| compound | space group | method | result |
|---|---|---|---|
| InAl2B2As5 | No. 8 | r2SCAN | atomic volume 19.8 Å^3/atom |
| SrAlZn2Ga | Imm2 | r2SCAN | density 5.169 g/cm3; average nearest-neighbor distance 2.718 Å; a-axis lattice constant 4.259 Å; unit cell dimension b 4.278 Å; unit cell dimension c 11.11 Å; avg. NN distance at the Al site (4 neighbors) 2.608 Å |